G0W0@ωB97X-D3(BJ)//ωB97X-D3(BJ) run on gaseous NiH(dmap), name: (1-dimethylamino-2-propoxo)hydridonickel (remark: not checked against measurements) finished: binding energy of the occupied level numbered 43 from the HOMO, degenerate sets counted once = 29.8 eV, binding energy of the occupied level numbered 44 from the HOMO, degenerate sets counted once = 29.9 eV